Computed values

At the r²SCAN+rVV10 with HSE06 band edges level, P-4m2 InGaAs2(001) [zincblende (100)] on I41/a BaWO4(001) shows a valence offset (film less substrate) of 4.67 eV and a conduction offset (film less substrate) of -0.991 eV.